Computed values

Li4ZnSeO6 (space group C2) by r²SCAN → electron mass (at 2° from [101]) 0.57 m_e, electron mass (along b) 0.71 m_e, electron mass (at 2° from [10−1]) 0.95 m_e
NpAcK2S4 (space group P2/m) by r²SCAN+rVV10 → electron mass (at 8° from [101]) 0.62 m_e, electron mass (along b) 0.63 m_e, electron mass (at 6° from [10−1]) 1.2 m_e
Pu3CrTl2O12 (space group C2/m) by r²SCAN → electron mass (at 5° from a) 1.9 m_e, electron mass (along b) 2.6 m_e, electron mass (at 5° from the normal to the ab plane) 8.4 m_e
Al4CeC4 (space group I4/m) by r²SCAN → electron mass (in the ab plane) 3.7 m_e, electron mass (along c) 5.2 m_e